A neutral Ga atom on Ge's site in Cl-terminated Ge(110) (1.36 nm² cell) was studied in r²SCAN+rVV10 (remark: includes the strain of a crowded layer), where its ⟨d(Ga–host)⟩ for the bonds of Ga in the top atomic layer equals 2.45 Å, its mean Ga–host bond distance with Ga in the 2nd atomic layer equals 2.44 Å, its average Ga–host bond length for Ga in the third atomic layer equals 2.43 Å, its mean Ga-host bond length in the third subsurface layer equals 2.43 Å, its average Ga–host bond length for Ga in the sixth atomic layer equals 2.42 Å and its mean Ga–host bond length in the top atomic layer, without that site's Cl equals 2.38 Å.